Calculated properties

| formula | system | method | shortest sulfur-copper distance [Å] | Bader charge q_B of the S impurity [e] | GB expansion along the plane normal, referenced to the clean GB [Å] |
|---|---|---|---|---|---|
| S at the Σ5 (210)[001] symmetric tilt grain boundary in fcc Cu | substituting for Cu, 1.17 solute atoms per nm² | r²SCAN | 2.22 | -0.81 | 0.03 |